Calculated properties

[r²SCAN] Fe2NiPt6 (space group Fmmm): plasma frequency = 6.17 eV, rms Fermi velocity = 7.01 ×10⁵ m/s, resistivity times mean free path = 10.5 ×10⁻¹⁶ Ω m², lowest plasma frequency = 5.58 eV, highest plasma frequency = 6.51 eV, resistivity times mean free path along best axis = 9.18 ×10⁻¹⁶ Ω m²